DFT results

We ran r2SCAN ΔSCF on r2SCAN+rVV10 geometries on a W atom (in F5W; bonded to 5 F, and to O of the surface) of the adsorbed product of the step O-H* + WF6 → O-WF5* + HF on hydroxylated bixbyite In2O3(111) surface with 3.4 bridging OH groups per nm² (coverage = 0.56/nm2) (remark: not checked against measurements; the product may have lower forms; less sure for a transition metal in a compound) and found that its initial-state part of the W 4f7/2 shift (relative to W bonded to 6 F in gaseous WF6) is -2.21 eV. We ran r2SCAN ΔSCF on r2SCAN+rVV10 geometries on a W atom (in C10H24N3W; bonded to 3 N, and to 3 N and Al of the surface) of reacted W(NtBu)2(NMe2)2 (split into C10H24N3W (on Al and N) and C2H6N (on Al)) on pristine AlN (10-10) facet (coverage = 0.59/nm2) (remark: not checked against measurements; other products may be lower; less sure for a transition metal in a compound) and found that its initial-state part of the W 4f7/2 shift (relative to W bonded to 4 N in gaseous W(NtBu)2(NMe2)2) is 2.10 eV. When a W atom (in F5W; bonded to 5 F, and to 2 O of the surface) of reacted WF6 (split into F5W (on Al and O) and F (on Al)) on pristine am-Al2O3 surface (coverage = 0.90/nm2) is calculated with r2SCAN ΔSCF on r2SCAN+rVV10 geometries (remark: not checked against measurements; one small patch, and a learned potential made the glass; other products may be lower; less sure for a transition metal in a compound), the initial-state part of the W 4f7/2 shift (relative to W bonded to 6 F in gaseous WF6) is -0.34 eV.